Simulation summary

ωB97M-V//ωB97X-D3(BJ) run on the gas-phase dissociative electron attachment e⁻ + Si(iBu)Cl3 → SiCl3⁻ + iBu (remark: not checked against measurements) finished: thermochemical threshold energy at 0 K = 0.94 eV